DFT results

Compound  Space group  Functional  Average electron effective mass [mₑ]
C12H13NO8  #2  r²SCAN+rVV10  6.20
Sr2CoNpO6  #14  r²SCAN+U  9.90
Cu3MnSe2S2  #35  r²SCAN  2.70
Cs2Au2SnS4  #70  r²SCAN+rVV10  0.44
Tl4PbU3O12  #229  r²SCAN  7.70
MgZnS2  #8  r²SCAN  0.26
CaLaSbTe  R3m  r²SCAN+rVV10  0.32
Tl2HgCl2F2  I4/mmm  r²SCAN+rVV10  0.43
KEuHgSb  #216  r²SCAN+rVV10  0.20
Rb2GeAs2Se6  #147  r²SCAN+rVV10  0.78
lithium praseodymium double tungstate  #2  r²SCAN  6.30
LiTlMoBr6  P-3  r²SCAN+U+rVV10  4.40
C8H9N3O  #2  r²SCAN+rVV10  5.90
K2ScPuS4  #10  r²SCAN+rVV10  9.90
Sr2Co(CO3)F5  P21/c  r²SCAN+U  38.00
Ca2ErPaSb4  #10  r²SCAN+rVV10  0.46